Simulation summary

GGA-PBE run on Sr3H2Br4 (P21/m) finished: calculated smallest direct gap = 3.92 eV
HSE run on K2MoO3S (C2/m) finished: calculated smallest direct gap = 4.04 eV